DFT results

With MACE-MPA-0 (machine-learned potential), we obtain for ScGaCu2Te4 (No. 82) a compression modulus of 45 GPa.